DFT results

crystal  space group  case  measured  method  remark  result
Ta4Ir5P5  No. 82  -  -  DFT-r2SCAN  -  calculated band gap 1.10 eV
Ga5AlSb3As3  P3m1  -  -  DFT-HSE06  doubtful: it includes the strain energy of another functional's geometry  formation energy -0.33 eV/atom
Pb3Cd2Se5  No. 166  uniaxially strained by +2% along [11-20], zero transverse strain  -  DFT-PBEsol  doubtful: the gap is so narrow that the bands may be inverted  hole mass (harmonic mean over directions) 0.224 m_e
Mg3Pt3Zn2  No. 71  -  -  DFT-PBEsol  -  density of states within about 0.2 eV of the Fermi level 0.255 states/eV per atom
BaAu3Si  No. 129  -  -  DFT (LDA)  -  density of states within about 0.2 eV of the Fermi level 0.494 states/eV per atom
ScNi3B2  No. 191  -  -  PET-OMat-S (machine-learned potential)  -  bulk modulus 205 GPa
dimanganese boride (Mn2B)  No. 140  -3% [100] uniaxial strain  unstrained Mn2B (tetragonal, I4/mcm): a = 5.149, c = 4.209 Å, density = 7.18 g/cm³ (theoretical density from lattice)  DFT-r2SCAN  -  lattice constant c 4.109 Å; density 7.904 g/cm³; mean distance to the nearest neighbour 2.097 Å; shortest distance from B to its first shell of neighbours 2.054 Å; longest distance from B to its first shell of neighbours 2.146 Å; mean transverse strain 0.913 %
Sc4IrNi2Zn  R-3m  -  -  vdW-DF-C09  doubtful: it includes the strain energy of another functional's geometry  formation energy -0.63 eV/atom
GaPbIO6  P312  -  -  MACE-MPA-0 (machine-learned potential)  -  formation energy -1.17 eV/atom
CoPt4Fe3  I4/mmm  -  -  DFT-HSE06  not the ground state  calculated band gap 0.00 eV
TeSO4  C2/c  at 4 GPa  -  SevenNet-l3i5+D3(BJ) (machine-learned potential)  doubtful: it relaxed to a cell whose proportions differ from the given one's by over 8%  volume 13.4 Å³/atom
U2N2S  P-3m1  -  -  r2SCAN-L  -  magnetic moment 0.80 μB/atom
SrPtGe2  No. 166  -  -  vdW-DF3-opt1  -  density of states within about 0.2 eV of the Fermi level 0.311 states/eV per atom; mean Fermi velocity 7.044 10⁵ m/s
Ti3Mo2  No. 166  -  -  SOGGA11  -  volume 16.7 Å³/atom
SrCaTi4O10  P1  -  -  DFT-PBEsol  -  formation energy -3.20 eV/atom
Nb3Mo5  No. 123  -  -  DFT-PBEsol  -  volume 16.1 Å³/atom
Li2CdSiS2Se2  No. 5  -  -  DFT-HSE06  -  transverse speed of sound in a polycrystal 2.336 km/s; elastic Debye temperature 276.6 K
In3GaAl2Sb5P  No. 8  -  -  DFT-r2SCAN  -  formation energy -0.27 eV/atom
Cs2TaCl4I2  I4/mmm  -  -  DFT-r2SCAN  -  volume 35.9 Å³/atom
KNp2Te6  No. 71  +3% (001) biaxial strain  -  vdW-DF2  doubtful: the k-mesh, or the interpolation on it, may be too coarse  largest spin moment on one atom 3.451 μB
Lu4SbSe3  No. 139  -  -  DFT-PBEsol  -  formation energy -1.46 eV/atom
Li2Pb2Se3  C2/m  on the lattice of Li2Sn2Se3  -  DFT (LDA)  -  calculated band gap 0.00 eV
Al7Sb5As2  R3m  -  -  DFT-r2SCAN  -  hole mass (harmonic mean over directions) 0.256 m_e
MnMoFe2As4  No. 6  -  -  DFT-HSE06  -  formation energy -0.20 eV/atom
Mg3SnSi2O8  No. 12  -  -  DD-RSH-CAM  -  calculated smallest direct gap 4.707 eV
MgSc2SiO6  No. 148  -  -  MN12-SX  -  calculated band gap 6.68 eV
Zr3VO  Cmcm  no spin  -  DFT-r2SCAN  -  lattice constant a 3.296 Å; lattice constant b 11.68 Å; lattice constant c 8.823 Å; density 6.661 g/cm³; mean distance to the nearest neighbour 2.391 Å
Ni2Al3  No. 194  at 6 GPa  -  DFT-PBEsol  -  density of states within about 0.2 eV of the Fermi level 0.441 states/eV per atom
Cu2CoI4  No. 42  +2.25% (001) biaxial strain  -  HLE16  -  onset of strong absorption (10 per μm) 1.197 eV; reflectance at 589 nm 12.01 %; refractive index at 589 nm 1.786; extinction coefficient at 589 nm 0.598; refractive index at 193 nm 2.173; extinction coefficient at 193 nm 0.686
Ti7In4  No. 166  -  -  DFT-PBEsol  doubtful  magnetic moment 0.03 μB/atom
W2Ru5Co  Amm2  -  -  DFT-HSE06  -  volume 13.4 Å³/atom
CsRbCdNiF6  F-43m  spins alternating (001) planes  -  HISS  -  calculated band gap 6.64 eV